low-density a-InGaZnO4 (ρ = 5.53 g/cm³), O atom (bonded to 1 In and 2 Ga at 1.88 to 2.11 Å), quenched sample no. 3, free of defects | LAK on r2SCAN geometries (remark: such values missed their lab check; a learned potential made the glass) | oxygen-17 quadrupolar coupling C_Q: 5.71 MHz